DFT results

compound  space group  method  calculated least direct gap [eV]  calculated band gap with spin-orbit coupling [eV]
Bi2Cu(SeO3)4  P21/c  DFT-HSE06  3.91  3.82